Compound; Symmetry; Case; Method; Remark; Result
Ge4 S1 Se1 Te2; -; sheet, under an in-plane biaxial strain of +3%; GLLB-SC; -; harmonic average of the effective mass of holes over crystal directions 0.327 m₀
Ce1 Ga2 O6 Pb1; R32; -; PBE; -; harmonic average of the effective mass of holes over crystal directions 1.861 m₀
ordered GeS0.5Te0.5; Cm; +2% (001) biaxial strain; PBEsol; doubtful: the gap is so narrow that the bands may be inverted; harmonic average of the effective mass of holes over crystal directions 0.193 m₀
Al2 La1 O6 Y1; R32; uniaxially strained by +2.4% along [11-20]; r²SCAN+D3(BJ); doubtful: the cells may differ in a second way, such as a distortion that only some of them made, so their differences needn't come from the stated change; "harmonic average of the effective mass of holes over crystal directions 1.084 m₀; strain-induced change in total energy 5.614 meV per atom"